First-principles data

With HISS, we obtain for ZrHf2C2 (space group Immm) a calculated E<sub>g</sub> of 0.0 eV.
Calculations on the V-Ni compound VNi (space group P2<sub>1</sub>/m, #11) ([010] axis strained uniaxially by -1.6%) with SevenNet-l3i5 (machine-learned potential) yield a mean atomic volume of 12 Å³/atom.
With r2SCAN+rVV10, we obtain for BiScSeTe<sub>2</sub> (space group R-3m, #166) (remark: without LO-TO splitting) an ω<sub>max</sub>(Γ) of 245 cm-1.
Calculations on Ag<sub>2</sub>TlPO<sub>4</sub> (space group I-42m, #121) (lattice fixed to that of Na<sub>2</sub>TlPO<sub>4</sub>) with SevenNet-l3i5+D3(BJ) (machine-learned potential) yield a frequency of the lowest Γ-point optical mode (negative values denote imaginary frequencies) of -55.37 cm-1.